First-principles data

With r2SCAN+rVV10, we obtain for Bi2CuS4 (Pnma, #62) a Drude plasma frequency of 1.26 eV, a √⟨v_F²⟩ of 1.58 ×10⁵ m/s, a bulk resistivity × electron mean free path of 52.1 ×10⁻¹⁶ Ω m², a lowest free-carrier plasma energy of 0.99 eV, a largest principal value of ωp of 1.59 eV and a best-axis ρλ of 34.3 ×10⁻¹⁶ Ω m².
Calculations on SrLa2TiN4 (Cmcm, #63) with DFT (r2SCAN) yield an occupation n_5d per La atom of 1.5, a centre of gravity of the occupied La 5d states with respect to the top of the valence band of -1.86 eV, an occupation n_4f per La atom of 0.2, a centre of gravity of the occupied La 4f states with respect to the top of the valence band of -1.18 eV, an occupation n_3d per Ti atom of 2.3 and a centre of gravity of the occupied Ti 3d states with respect to the top of the valence band of -2.23 eV.
Calculations on NbSn2 (P6_222, #180) with DFT (r2SCAN) yield an orbital-resolved DOS at EF for Nb 4d (eV⁻¹ per Nb atom) of 1.59, an orbital-resolved DOS at EF for Sn 5s (eV⁻¹ per Sn atom) of 0.032 and an orbital-resolved DOS at EF for Sn 5p (eV⁻¹ per Sn atom) of 0.17.
Calculations on BiCrI6 (C2, #5) with r2SCAN+U+rVV10 yield an average electron effective mass of 1.80 mₑ.
With DFT (r2SCAN), we obtain for LaIr5Si2 (Immm, #71) a C44 of 49.4 GPa, a C55 of 154 GPa and a C66 of 86.8 GPa.
With DFT (r2SCAN), we obtain for Zr5NiRu4 (P4/mmm, #123) a closest Zr–Ni contact distance of 2.79 angstrom and a closest Zr–Ru contact distance of 2.82 angstrom.
With r2SCAN+rVV10, we obtain for CsBeScTe3 (Cmcm, #63) a density-of-states mass of conduction electrons of 1.5 mₑ, an effective density of states in the conduction band at 300 K of 4.7e+19 cm⁻³, a splitting between the lowest and second-lowest conduction bands of 0.10 eV, a hole effective mass mh* of 0.38 mₑ, a hole DOS effective mass of 0.71 mₑ and a valence-band effective DOS at 300 K of 1.5e+19 cm⁻³.
With DFT (r2SCAN), we obtain for Ta2Fe (I4/mmm) a C11 of 332 GPa, a C12 of 133 GPa, a C13 of 161 GPa, a C33 of 288 GPa, a C44 of 95.7 GPa and a C66 of 72.6 GPa.
With DFT (r2SCAN), we obtain for Ti5VSb2 (P-4m2) a principal component of the electric field gradient at the vanadium site of -1.52 ×10²¹ V/m², an asymmetry parameter of the electric field gradient at V of 0.00, an absolute value of the nuclear quadrupole coupling constant of vanadium of 1.91 MHz, a max. NQR freq. (V) of 0.410 MHz, a principal component of the electric field gradient at the antimony site of -3.13 ×10²¹ V/m² and an asymmetry parameter of the electric field gradient at Sb of 0.18.
Calculations on Sr2AsH (P2_1/c, #14) with r2SCAN+rVV10 yield a distance to the convex hull of 16 meV/atom, an atomisation energy per atom of 3.44 eV per atom and a D_calc of 4.05 g/cm^3.
With DFT (r2SCAN), we obtain for CsTl2GaF6 (R-3m, #166) a computed E_gap of 5.07 eV.
Calculations on Zr2NbAl (P4/mmm, #123) with DFT (r2SCAN) yield a volume per atom of 19.9 Å³/atom.